Computed values

PBEsol ΔSCF on r2SCAN+rVV10 geometries gives a C atom (in C6H18N3Sn; bonded to 3 H and N; one of 6 alike) of reacted Sn(NMe2)4 (split into C6H18N3Sn (on Ru) and C2H6N (on Ru)) on bare Ru(0001) (coverage 0.99 per nm²) (remark: its lab check passed, but had no case like this; other products may be lower) a C 1s core-electron binding energy (CEBE) from EF on a scale anchored to one measured line of 285.22 eV.